Simulation summary

| Formula | Symmetry | Case | Method | Remark | Result |
|---|---|---|---|---|---|
| Sr2ZnSeO6 | Fm-3m, no. 225 | - | MACE-MPA-0 (machine-learned potential) | - | atomic volume 12.2 A^3/atom |
| CaMoSiO5 | C2/c, no. 15 | Al-for-Si substitution (AlSi), site fraction 1/4 | HSE06 hybrid DFT | doubtful: the run may have ended in a false, metastable or unconverged electronic or spin state | calculated widest DOS gap near the Fermi level EF 1.934 eV; calculated electronic gap between occupied and empty levels 0.000 eV; highest spin magnetic moment among all atomic sites 1.093 Bohr magnetons |
| Sc2GaAl2N5 | R3m | Hg substituting for Al (site 2 of 2), 1 in 8 | optB86b-vdW | doubtful: it includes the strain energy of another functional's geometry | ΔE_sub 7.74 eV |
| CsRbCuAuCl6 | I-4m2, no. 119 | - | DFT (PBEsol) | - | absorption edge at α = 10 μm⁻¹ 0.400 eV; 589 nm refractive index 1.232; 193 nm refractive index 2.125; extinction coefficient at 193 nm 0.356 |